Simulation summary

Compound; Functional; Remark; log10 of the per-collision reaction probability at 100 °C in the high-pressure limit; log10 of the per-collision reaction probability at 200 °C in the high-pressure limit; log10 of the per-collision reaction probability at 300 °C in the high-pressure limit; log10 of the per-collision reaction probability at 400 °C in the high-pressure limit
gas-phase abstraction reaction of F atoms with Ga(C2H5)3 to give Ga(CH3CH)(C2H5)2 and HF; transition-state theory with Eckart tunneling on ωB97M-V//ωB97X-D3(BJ); "in ωB97M-V at 300 °C it's limited by collisions, so only an upper bound; overstated, as the saddle lies below the reactants; the pair may be trapped as a complex"; 0.0; 0.0; 0.0; 0.0